Calculated properties

Task: estimate the DFT-r2SCAN result for TiCrMn [Amm2].
Answer: ρ 6.27 g/cm^3, energy above the convex hull of competing phases 72 meV per atom, cohesive energy 3.81 eV per atom and DOS(EF) 0.71 per eV per atom

Experimentally, Y(OH)3 (P63/m) has a density of 3.9 g/cm³.
Task: estimate the r2SCAN+rVV10 result for hexagonal Y(OH)3 [P63/m].
Answer: ρ 3.91 g/cm^3, energy above the convex hull of competing phases -28 meV per atom and cohesive energy 4.99 eV per atom

Q: What does DFT-r2SCAN give for the (001) surface of Be2Si2As3P [C2]?
A: The surface energy is 1.09 J m⁻².

As measured, RbN3 (I4/mcm) has a density of 2.787 g/cm³ (tetragonal F5_2).
Q: What does DFT-r2SCAN give for alpha-RbN3 [I4/mcm]?
A: The ρ is 2.84 g/cm^3, the energy above the convex hull of competing phases is -30 meV per atom and the cohesive energy is 3.96 eV per atom.

Task: estimate the DFT-r2SCAN result for CuGaMo2O8 [C2/c].
Answer: theoretical bandgap energy 0.54 eV

Q: What does G0W0 with the Wannier-Mott model (from r2SCAN) give for Zn3BeS4 [R3m] (remark: with the binding by the Wannier-Mott model)?
A: The theoretical optical band gap (G0W0-BSE) is 4.03 eV and the lowest G₀W₀-BSE excitation energy at Q = 0 is 4.03 eV.

Task: estimate the DFT-PBEsol result for YFe2Si2(116) [I4/mmm] (no spin).
Answer: surface energy 2.16 J m⁻²

Q: What does DFT-r2SCAN give for NaSr2AlP3 [C2/m]?
A: The ρ is 3.14 g/cm^3, the energy above the convex hull of competing phases is -9 meV per atom and the cohesive energy is 3.70 eV per atom.

Q: What does AFQMC on cohesion (against r2SCAN) give for KNaCdO2 [C2/c]?
A: The AFQMC correction to the cohesive energy is -0.01 eV per atom.

Q: What does r2SCAN with spin-orbit coupling, self-consistent give for Fe3Ni4Al [I4/mmm]?
A: The K (self-consistent r2SCAN+SOC) is -0.75 MJ/m³ and the magnetocrystalline anisotropy energy (MAE) per magnetic atom from self-consistent r²SCAN calculations is -0.061 meV.

Task: estimate the DFT-r2SCAN result for Mn3Ga4 [C2/m].
Answer: shear modulus 39 GPa and Young's modulus E 100 GPa

Q: What does DFT-r2SCAN give for ilmenite LiNbO3?
A: The net magnetic moment μ is 0.00 μ_B/atom.

Q: What does DFT-r2SCAN give for NaCaIrH6 [F-43m]?
A: The enthalpy of formation is -0.65 eV per atom.

Task: estimate the DFT-r2SCAN result for V2NH [R-3m].
Answer: atomic volume 8.0 Å³ per atom

Q: What does DFT-r2SCAN give for PdSe [P4_2/mbc]?
A: The shear modulus is 25 GPa and the Young's modulus E is 68 GPa.

Task: estimate the DFT-r2SCAN result for Sr4HfO6 [R-3c].
Answer: theoretical bandgap energy 4.33 eV